Calculated properties

Task: estimate the HSE06 result for a tantalum-on-aluminum substitution in cubic aluminum phosphide.
Answer: minimum Ta–P interatomic distance in charge state +2 2.40 angstrom, Δr(Ta) from the lattice site, q = +2 0.06 angstrom, minimum Ta–P interatomic distance in charge state +1 2.41 angstrom, Δr(Ta) from the lattice site, q = +1 0.06 angstrom, minimum Ta–P interatomic distance in charge state 0 2.43 angstrom and Δr(Ta) from the lattice site, q = 0 0.01 angstrom